Compound  Space group  Case  Method  Remark  Magnetic moment per atom [μ_B/atom]
UPO4Cl  Cmcm, orthorhombic  (001)-oriented surface, slab thickness = 3.5 Å  r²SCAN  -  0.29
inverse trirutile WV2O6  -  (100)-oriented surface, slab thickness = 4.6 Å  PBEsol  -  0.44
Mn2ZnC  R-3m, rhombohedral  (11-20)-oriented surface, slab thickness = 4.2 Å  HISS  -  1.69
Y8RuCu2  -  (110) film, approximately 10 Å thick, indexed in the ordered unit cell, with Gd on the outermost Y sites  PBEsol  -  0.74
Fe2PtNi4  Cm, monoclinic  (010)-oriented surface, slab thickness = 6.4 Å  r²SCAN+rVV10  -  1.39
VPt3  Pm-3m  (311) surface, 5.8 Å film  PBEsol  -  0.09
orthorhombic barium vanadium sulfide  -  (110)-oriented surface, slab thickness = 5.7 Å  PBEsol  -  0.10
Mg2RhCoSb2  Ibam  -  PBEsol  -  0.16
MnFe2Ni  R-3m, rhombohedral  -  AM05  doubtful  0.57
MnCoO4  C2/m, monoclinic  sheet, 1 layer thick  r²SCAN+D3(BJ)  -  0.67
KMnVF6  P312, trigonal  (11-20)-oriented surface, slab thickness = 8.2 Å  WC  -  0.78
BaCoSi  P4/nmm  (100) surface, 9.7 Å film  PBEsol  -  0.05